ScGaN2 [P3m1] by r2SCAN meta-GGA → enthalpy of formation -1.23 eV per atom